MgZn₅S₅Se (Pm), neutral S vacancy (V_S) (site 3 of 5), simulation box of 24 atoms; DFT-HSE06; avg. 1NN radial relaxation around the defect (+ outward, − inward): -0.189 Å; maximum change in position of a host atom: 0.560 Å
Y₄InSe₃ (I4/mmm), neutral In vacancy (V_In), simulation box of 32 atoms; DFT-r2SCAN; avg. 1NN radial relaxation around the defect (+ outward, − inward): 0.003 Å; maximum change in position of a host atom: 0.045 Å
ordered In₀.₂Ga₀.₈N (Cm), neutral N vacancy (V_N) (site 4 of 5), simulation box of 30 atoms; DFT-r2SCAN; avg. 1NN radial relaxation around the defect (+ outward, − inward): -0.065 Å; maximum change in position of a host atom: 0.204 Å
Sc₄CNSe₂ (P2/m), neutral N antisite on the C site (N_C), simulation box of 32 atoms; DFT-r2SCAN; avg. 1NN radial relaxation around the defect (+ outward, − inward): -0.003 Å; maximum change in position of a host atom: 0.022 Å
Ti3SnC (Cmcm), neutral Sn-on-C antisite, 30-atom cell; DFT-r2SCAN; avg. 1NN radial relaxation around the defect (+ outward, − inward): 0.344 Å; maximum change in position of a host atom: 0.381 Å
MnCu₄ZnAl₂ (P4/mmm), neutral Mn vacancy (V_Mn), simulation box of 32 atoms; DFT-PBEsol; avg. 1NN radial relaxation around the defect (+ outward, − inward): -0.042 Å; maximum change in position of a host atom: 0.064 Å
LaZr2Ir2 (I4/mmm), neutral La-on-Zr antisite, 25-atom cell; DFT-r2SCAN; avg. 1NN radial relaxation around the defect (+ outward, − inward): 0.137 Å; maximum change in position of a host atom: 0.148 Å
Mg2Pt4AlSi3 (P-4m2), neutral Pt-on-Si antisite (8-fold site), 40-atom cell; DFT-r2SCAN; avg. 1NN radial relaxation around the defect (+ outward, − inward): 0.162 Å; maximum change in position of a host atom: 0.465 Å